First-principles data

oxygen vacancy in 1:1:1 amorphous In-Sn-Zn oxide (In:Sn:Zn cation ratio), site average, EF at the conduction-band edge, referenced to ½O2
functional: DD-PBE0
remark: a learned potential made the glass; not checked against measurements; some of its traps are shallow in r2SCAN, and may ionise in a larger cell
formation energy in charge state 0: 3.39 eV

Ir(cyclo[CCH2CH2CHCHCH2CH2CH])(MeCp) adsorbed on Ir(111) precovered with 3.7 N per nm², surface cell area 1.61 nm²
functional: RPBE//rev-vdW-DF2
remark: the same calculation in rev-vdW-DF2 missed its lab check on clean surfaces; an adsorbate's ring lies on the surface, and has nearly left its metal
formation energy w.r.t. Ir(s) + CH4(g) + H2(g): 17.31 eV
coverage-induced change in adsorption energy from the clean surface (positive if weaker): 0.82 eV

CH2OH adsorbed on O-precovered Ru(0001) with 5.9 O atoms per nm², surface cell area 1.02 nm²
functional: optB88-vdW//rev-vdW-DF2
remark: the same calculation in rev-vdW-DF2 missed its lab check on clean surfaces
E_form (ref. CH4(g), H2O(g), H2(g)): 0.93 eV
coverage-induced change in adsorption energy from the clean surface (positive if weaker): 0.11 eV

MeCp-precovered Rh(211) (1.7 ligands/nm²) with adsorbed CHOH, surface cell area 1.78 nm²
functional: optB88-vdW//rev-vdW-DF2
remark: the same calculation in rev-vdW-DF2 missed its lab check on clean surfaces; the layer has a lower arrangement that the search missed
E_form (ref. CH4(g), H2O(g), H2(g)): 0.64 eV

AlH(CH3) adsorbed on Al-terminated γ-TiAl(110) precovered with 17.5 Al per nm², surface cell area 1.37 nm²
functional: RPBE//rev-vdW-DF2
remark: the same calculation in rev-vdW-DF2 missed its lab check on clean surfaces
energy of formation from Al(s) and CH4(g): 0.46 eV
coverage-induced change in adsorption energy from the clean surface (positive if weaker): 0.44 eV

interstitial H near the SiO2/Si0.5Ge0.5(001) interface, with the Si0.5Ge0.5 strained to Si, 1.1 Å into the amorphous SiO2 from interface 2, bonded to 1 O at charge +1, bonded to 1 Si at charge -1, Fermi level at the VBM of Si0.5Ge0.5, against H2 molecules
functional: HSE06
remark: one site in one model; its rebonding leaves an atom further out short of a bond; not checked against measurements
defect formation energy in charge state 0: 1.17 eV

Hf(CH3O) bound to the Si-terminated (210) face of HfSi (unit cell with b < c < a)
functional: r2SCAN+rVV10//rev-vdW-DF2
remark: the same calculation in rev-vdW-DF2 missed its lab check
formation energy referenced to solid Hf and gas-phase CH4, H2O and H2: 0.28 eV

cyclo[CH(Si)CHCHCHCH]* on Si-terminated Mo5Si3(110)
functional: optB88-vdW//rev-vdW-DF2
remark: the same calculation in rev-vdW-DF2 missed its lab check; some starts fell apart, so it may be short-lived
E_form (ref. SiH4(g), CH4(g), H2(g)): 4.79 eV

SiHI2* on Si-terminated tetragonal WSi2(112) with I* preadsorbed at 5.6 nm⁻², surface cell area 1.24 nm²
functional: optB88-vdW//rev-vdW-DF2
remark: the same calculation in rev-vdW-DF2 missed its lab check on clean surfaces; the surface itself rearranges; the layer rearranges into a higher form than its reference, and a lower one may exist; the layer has a lower arrangement that the search missed; may include a further rebuilding of the surface
E_form (ref. HI(g), SiH4(g), H2(g)): -1.36 eV

atomic H adsorbate on the Si termination of NiSi2(111) after preadsorption of I to an areal density of 6.1 atoms/nm², surface cell area 1.15 nm²
functional: r2SCAN+rVV10//rev-vdW-DF2
remark: the same calculation in rev-vdW-DF2 missed its lab check on clean surfaces
formation energy w.r.t. H2 gas: -0.41 eV
coverage-induced change in adsorption energy from the clean surface (positive if weaker): 0.01 eV

interstitial O near the a-HfO2/a-InGaZnO4 interface, distance to interface 2 = 4.5 Å, in a-InGaZnO4, CN(O) = 2 at q = +2, CN(In) = 1 and CN(Zn) = 2 at q = -2, EF - E_VBM(a-InGaZnO4) = 0, μ referenced to O2 molecules
functional: HISS
remark: one site in one model; its depth differs with its charge; not checked against measurements
defect formation energy in charge state -1: 3.63 eV

self-trapped holes (a peroxide at charge +2) in amorphous Ga-Zn oxide (Ga:Zn = 2:1), in a few-Å radius around an O site at the VB edge (original nearest neighbors Ga 1.82 Å, Zn 1.85 Å, Zn 1.91 Å), EF at the CB edge, perfect film as reference
functional: r2SCAN
remark: a learned potential made the glass; not checked against measurements, and a related check on crystals missed; one site in one model; the holes would rather be in the valence band
formation energy in charge state +2: 4.14 eV

SiH2CH3* on Si-terminated TaSi2(10-12) precovered by CH3* at 7.9 nm⁻², surface cell area 1.53 nm²
functional: RPBE//rev-vdW-DF2
remark: the same calculation in rev-vdW-DF2 missed its lab check on clean surfaces; the surface itself rearranges; the layer rearranges into a higher form than its reference, and a lower one may exist; an adsorbed state may be short-lived; the layer has a lower arrangement that the search missed
E_form (ref. CH4(g), SiH4(g), H2(g)): 1.45 eV
coverage-induced change in adsorption energy from the clean surface (positive if weaker): 1.50 eV

fluorine interstitial (F_i) in a-In-Ga-Zn-O with In:Ga:Zn = 1:1:2, site where it relaxes to a fluoride ion in the -1 charge state, F coordinated to two In (2.19, 2.20 Å) and one Zn (2.27 Å), Fermi level at the CBM, referenced to ½F2
functional: HSE06 (relaxed in HSE06)
remark: a learned potential made the glass; not checked against measurements; one site in one model
formation energy in charge state -1: -3.47 eV

a Ga vacancy near the interface of SiO2 on the polar faces of GaN, 5.9 Å into the GaN from interface 1, the Ga face, (0001), of GaN against SiO2, at a site bonded to 4 N, Fermi level at the VBM of GaN, against α-Ga
functional: HSE06
remark: one site in one model; not converged with the cell's size; an unsure charge correction; a hybrid's energy for a metal is a doubtful reference; not checked against measurements
defect formation energy in charge state -2: 10.81 eV
defect formation energy in charge state -3: 12.90 eV

Ti(N(CH3)2)3 adsorbed on the silicon/titanium-terminated (0001) face of Ti5Si3
functional: optB88-vdW//rev-vdW-DF2
remark: the same calculation in rev-vdW-DF2 missed its lab check; the program warned about an electronic state
formation energy referenced to solid Ti and gas-phase CH4, NH3 and H2: 0.79 eV